Calculated properties

α-cristobalite SiO2(101) surface with a single-silanol density of 4.9 nm⁻², reaction O-SiH3* + H2O + H2O → O-SiH2(OH)* + H2 + H2O (co-reactant's ligand exchange; following O-H* + SiH3(NiPr2) → O-SiH3* + HNiPr2; the grafted Si is bonded to one O of the surface), periodic surface cell, 1.63 nm²
functional: r2SCAN+rVV10
lower bound on the imaginary frequency of the transition state: 238 cm-1

tBuOH adsorbed on bare TiN(100), molecularly adsorbed at 0.86 per nm²
functional: r2SCAN+rVV10
remark: this method missed its lab check
adsorption energy (negative if bound): -0.97 eV

second transition state (TS2) on the pathway in which HF2⁻ attacks Si(OH)3-OSi(OH)F2 (a cluster representing SiO2) in water and breaks its Si–O bond, 3 further explicit waters, etchant at 1 mol/L, associative path; at this point: Si-O breaks and H transfer
functional: B3LYP-D4/C-PCM
Si–O(leaving group) distance: 2.295 angstrom
magnitude of the imaginary vibrational frequency: 148 cm-1

reaction TiBr4* + Al* → TiBr3* + AlBr* on Al-terminated γ-TiAl(110)
functional: harmonic transition-state theory on RPBE//rev-vdW-DF2
remark: may include the slab's own magnetism
log₁₀(k_−1/s⁻¹), reverse step, per site with θ = 1 for each reacting adsorbate, T = 300 °C: 3.7

SiH4* + Cl* → SiH3* + HCl* step on the (110) surface of W
functional: optB88-vdW//rev-vdW-DF2
remark: not checked against measurements
reaction energy E_rxn, non-interacting separate adsorbates: 1.97 eV

bare Ru(0001), reaction HfCp(NMe2)3 → Hf(C5H5)(NMe2)2* + NMe2* (HfCp(NMe2)3 = (cyclopentadienyl)tris(dimethylamido)hafnium) at a full inhibitor layer of diethyl sulfide (bound by Et2S → C2H5S* + C2H5*; 2.5 per nm²), 1.57 nm² cell
functional: rev-vdW-DF2//r2SCAN+rVV10
remark: not checked against measurements; from a constrained structure, not a true saddle; the inhibitors move aside, over an unknown barrier
saddle-point energy relative to the isolated reactants: 1.73 eV
barrier height measured from the adsorbed state: 2.50 eV
change in transition-state energy on inhibition, inhibited minus uninhibited, most favourable site on each surface: 3.50 eV

amorphous HfO2 surface bearing 6.7 OH groups per nm², reaction O-[C5H13O2Si]* + Hf(OtBu)4 → O-Hf(OtBu)3* + [C5H13O2Si]OtBu* (Hf(OtBu)4 = tetrakis(tert-butoxo)hafnium) at a full inhibitor layer of trimethoxy(propyl)silane (bound by Si(nPr)(OMe)3 + H* → SiC5H13O2* + CH4O; 2.5 per nm²), 1.19 nm² slab cell, gas phase at 10 Pa
functional: transition-state theory on HSE06-D3(BJ)//r2SCAN+rVV10
remark: not checked against measurements; a higher saddle may lie on the way; an unconfirmed saddle; crowded by its periodic images; one patch of a glass that a learned potential made; with estimated vibrations
k_B T² d ln k/dT for the reaction from the adsorbed state at 250 °C: 3.35 eV
common logarithm of the forward reaction rate coefficient (per second, from the adsorbed state) at 250 °C: -23.5
log10(r_fwd / s⁻¹) per site at 250 °C, reverse reaction neglected: -32.3

low-density a-InGaZnO4 (ρ = 4.75 g/cm³), In atom (bonded to 5 O at 2.11 to 2.29 Å), quenched sample no. 1, free of defects
functional: r2SCAN meta-GGA
remark: such values missed their lab check, which had only other elements; a learned potential made the glass; the sign means little, as η is near 1
¹¹⁵In quadrupolar coupling constant C_Q: -293 MHz
asymmetry η_Q of the quadrupole coupling tensor: 0.95

Al2O3(0001) (α phase, clean surface), surface Al atom (bonded to 3 O, and to C of the adsorbate; 0.6 Å above the adsorbate-free surface's top heavy atom; one of 2 alike) beside reacted AlMe3 (split into CH3Al (on O) and 2 × CH3 (on Al)), surface coverage 0.73 nm⁻²
functional: HSE06 ΔSCF on r2SCAN+rVV10 geometries
remark: its lab check passed, but had no case like this; other products may be lower
Al 2p3/2 binding energy shift relative to the substrate peak: -1.09 eV

gas-phase reaction InBr3(OMe2) → InBr3 + Me2O
functional: PBE0-D3(BJ)
reactant In-O distance to the leaving group: 2.276 angstrom
total Mayer-Wiberg bond order to the leaving ligand: 0.28
compliance-based force constant of the bond that breaks: 76 N/m
total Bader charge of the departing ligand in the reactant complex: 0.06 e
ΔE_elec for dissociation into unrelaxed fragments: 105 kJ mol⁻¹

titanium-doped HfO2 in the polar Pca2_1 phase, Ti on 6.25% of cation sites, (111) film, -3% biaxial strain, Hf30Ti2O64 SQS cell, homogeneous polarization switching with polar and spacer layers interchanged
functional: r2SCAN meta-GGA
remark: not checked against measurements
activation barrier for ferroelectric switching: 32.9 meV per formula unit
energy difference between the reversed and initial states at fixed dopant positions: 0.0 meV per formula unit
spontaneous polarisation along c, taken as half the switched charge: 59.0 μC cm⁻²

beta-Si3N4 (P63/m), C on Si's site next to interstitial H, net spin 1 μB at charge -2 and 0 μB at charge -3, in a metastable form at charge -2
functional: r2SCAN meta-GGA
remark: one charge is never the lowest (negative U); such energies were too low in their lab check
E_abs for electron photoemission to the conduction band from q = -3 (vertical): 3.55 eV
photon energy of vertical emission on hole capture at charge -3, if radiative: 1.44 eV

amorphous indium-zinc oxide (1:5 In:Zn), H atom (neighbours Zn at 1.64 Å (which has 4 O), Zn at 1.78 Å (3 O); nearest O at 2.18 and 2.37 Å) with the most spin in its sphere at interstitial H (charge 0; as H on metal; nearest metals Zn at 1.6 Å, Zn at 1.8 Å, In at 2.7 Å, Zn at 2.9 Å and Zn at 2.9 Å)
functional: r2SCAN meta-GGA
remark: a learned potential made the glass; the structure isn't a minimum in HSE06; this form is never the stable one in HSE06
atomic s spin population ρ_s in the PAW sphere: 0.165 electrons

gas-phase ion-pair formation e⁻ + IrCp(NMe3) → IrCp⁻ + NMe3⁺ + e⁻
functional: B2GP-PLYP-D3(BJ)//ωB97X-D3(BJ)
remark: not checked against measurements
thermochemical threshold at 0 K: 8.49 eV

gas-phase dissociative electron attachment e⁻ + Hf(NMe2)4 → Hf(NMe2)3⁻ + NMe2
functional: ωB97M-V//ωB97X-D3(BJ)
remark: not checked against measurements
thermochemical threshold at 0 K: 4.04 eV

gas-phase dissociation Ru(allyl)(CO) → Ru(allyl) + CO
functional: PBE0-D3(BJ)//ωB97X-D3(BJ)
remark: not checked against measurements
bond dissociation energy at 0 K: 2.33 eV

amorphous In-Ga-Zn oxide (In:Ga:Zn = 2:1:2), Zn atom (bonded to 4 O at 1.93 to 2.06 Å), defect-free, quenched sample 4
functional: r2SCAN meta-GGA
remark: such values missed their lab check; a learned potential made the glass
C_Q (e²qQ/h) of ⁶⁷Zn: 22.5 MHz
asymmetry η_Q of the quadrupole coupling tensor: 0.30

aqueous cleavage of the Si-N bond of Si(NH2)2F-NHSiH3 (a cluster model of silicon nitride) by water (helped by acetic acid), with 3 extra explicit water molecules and 1 M etchant, via an associative route other than the lowest route identified
functional: ωB97M-V/C-PCM//B3LYP-D4
remark: this method missed its lab check; ωB97M-V's Si-N barriers are far below those from measured etch rates
maximum Gibbs energy rise from the reactants or any minimum to a later transition state at 25 °C: 42.3 kJ mol⁻¹

the reaction H2O* + I* → HI* + OH* on Co/Si-terminated CoSi(100)
functional: optB88-vdW//rev-vdW-DF2
remark: the same calculation in rev-vdW-DF2 missed its lab check
E_a relative to separately adsorbed reactants: 0.67 eV

3C-SiC (F-43m), Fe on C's site, charge +2, 2 unpaired electrons, Fe relaxed off the site, like an interstitial beside a vacancy
functional: DFT (PBEsol)
remark: from a small supercell, whose images affect the defect strongly; rough, as it relaxed to another structure than r2SCAN's; that move may be an artifact of one k-point; rough, as its distortion may be an artifact of one k-point; sensitive to a small gap between the defect's levels
k_stretch(Fe–C) for the C closest to Fe among those adjacent to it or to its initial site: 7.5 eV/Å²
longitudinal force constant between Fe and each of the 2nd to 3rd nearest C atoms neighboring it or its starting site: 6.4 eV/Å²
k_stretch(Fe–Si) for the Si closest to Fe among those adjacent to it or to its initial site: 11.4 eV/Å²
longitudinal force constant between Fe and each of the 2nd to 3rd nearest Si atoms neighboring it or its starting site: 10.3 eV/Å²
longitudinal spring constant between iron and its 4th through 5th nearest silicon atoms among the neighbors of its relaxed and initial positions: 4.2 eV/Å²
radial force constant for the 6th shortest Fe–Si contact (counting Si atoms neighbouring Fe or its unrelaxed site): 2.7 eV/Å²

Al-doped monoclinic HfO2 (P21/c) with Al on 6.25% of cation sites and charge-compensating vacancies on 1.56% of O sites, in-plane cell vectors of the polar phase's (111) plane scaled by -1% biaxial strain, own orientation of lowest energy, one special quasi-random Hf30Al2O63 cell
functional: r2SCAN meta-GGA
remark: not checked against measurements; the monoclinic phase is strongly distorted
minimum pseudocubic lattice parameter: 5.036 angstrom
length of the middle pseudocubic axis: 5.131 angstrom
longest pseudocubic lattice constant: 5.353 angstrom

gas-phase dissociative ionization e⁻ + InMe(vinyl) → In(vinyl) + CH3⁺ + 2 e⁻
functional: r2SCAN-D4//ωB97X-D3(BJ)
remark: not checked against measurements
thermochemical threshold at 0 K: 11.19 eV

clean Si(001)-2x1, one As in the nearest non-bonded like site of the top layer, reaction AsH3(g) → AsH2* + H* (dissociative adsorption) at the two atoms of one dimer (bare Si and bare Si), periodic surface cell, 2.36 nm²
functional: transition-state theory on r2SCAN+rVV10
remark: this method missed its lab check on barriers; a lower path may exist
base-10 logarithm of the per-site rate (s⁻¹, per free site) of barrier crossing from the gas at 1 Torr and 600 °C: 4.3
base-10 logarithm of the per-site rate (s⁻¹, per free site) of barrier crossing from the gas at 1 Torr and 800 °C: 4.0
base-10 logarithm of the per-site rate (s⁻¹, per free site) of barrier crossing from the gas at 1 Torr and 1000 °C: 3.9

Al interstitial in a-SiBCN with 8% H, +1 charge state, Fermi level at the middle of the gap, averaged over supercells using the most stable site in each
functional: r2SCAN+rVV10 on r2SCAN geometries
remark: not checked against measurements; the glass is a bond-switching model; the guest binds to a flaw of the glass in some cells; the glass settled further in some cells
E_sol (ref. bulk Al): -2.37 eV
solution energy relative to a free aluminum atom: -6.11 eV

zinc-blende AlAs (F-43m), Fe on Al's site
functional: r2SCAN with HSE06 band edges
remark: such peaks were too low in GaN; this method missed its lab check on levels
luminescence band maximum for radiative capture of a hole by the defect with charge -1: 1.15 eV

gas-phase reaction Si(NMe2) → Si + NMe2
functional: ωB97M(2)//PBE0-D3(BJ)
remark: not checked against measurements
ΔH_diss(298 K) of the bond: 386.0 kJ mol⁻¹

hydroxylated monoclinic ZrO2(-111), with 4.5 bridging OH per nm², surface O atom (bonded to Zr, and to Mo of the adsorbate; 0.8 Å above the adsorbate-free surface's top heavy atom) beside the adsorbed product of the step O-H* + MoO2Cl2 → O-MoO2Cl* + HCl, coverage 0.75 per nm²
functional: r2SCAN on r2SCAN+rVV10 geometries
remark: the product may have lower forms
ground-state Bader charge of O: -1.01 e
Q_Bader of O (final state, incl. core-hole charge): -0.66 e

a-InGaZnO (In:Ga:Zn = 2:3:1), O atom (bonded to 1 In and 2 Ga; to 1 In, 2 Ga and 1 Zn without the defect; 2.12 Å from the defect) at an O vacancy (charge +2; the missing O was bonded to 1 In and 2 Ga; nearest metals In at 2.1 Å, Ga at 2.3 Å, Ga at 2.5 Å, Ga at 2.6 Å and Ga at 3.5 Å)
functional: r2SCAN meta-GGA
remark: not checked against measurements; a learned potential made the glass; without the cell's charged background, about 0.2 eV higher per unit of positive charge; with the core hole its sign may differ
initial-state O 1s core-level shift (CLS) from the mean O binding energy in the defect-free film: 0.52 eV
initial-state O 1s core-level binding energy shift relative to the same atom in the defect-free structure: 0.11 eV

decomposition CH2NCH* → CH2NC* + H* over Si-terminated IrSi(011), indexed with b < a < c
functional: harmonic transition-state theory on rev-vdW-DF2
remark: this method missed its lab check on barriers
log10 of the forward rate constant in s⁻¹ at 200 °C: 6.3
log10 of the forward rate constant in s⁻¹ at 300 °C: 7.5
log10 of the forward rate constant in s⁻¹ at 400 °C: 8.3
log₁₀(k_−1/s⁻¹), reverse step, per site with θ = 1 for each reacting adsorbate, T = 300 °C: 6.1

the aqueous oxidation of the Ge-Te bond of GeH2(OH)-TeGeH3 (a cluster model of GeTe) by Br2, 3 further explicit waters, etchant at 1 mol/L, multistep oxidation
functional: PBE0-D3(BJ)/SMD//B3LYP-D4
remark: this method missed its lab check; rough, as its top isn't a saddle
maximum Gibbs energy rise from the reactants or any minimum to a later transition state at 25 °C: 23.0 kJ mol⁻¹
lg(k/s⁻¹) per bond from Eyring theory at 25 °C and c(etchant) = 1 mol/L: 8.8

gaseous Nb(NtBu)(OH)⁻, quartet, anion of: (tert-butylimido)(hydroxo)niobium
functional: ωB97X-D3(BJ)
remark: a ground state's spin is unsure
zero-point energy correction: 3.730 eV

aqueous oxidation of the Si-H bond of Si(OSiH3)3-H (a cluster model of silicon's native oxide) by H2O2, explicit solvation by 3 extra waters, 1 molar etchant, oxidation in more than one elementary step
functional: r2SCAN-D4/SMD//B3LYP-D4
remark: this method missed its lab check; the change with temperature is unreliable
lg(k/s⁻¹) per bond from Eyring theory at 80 °C and c(etchant) = 1 mol/L: 0.8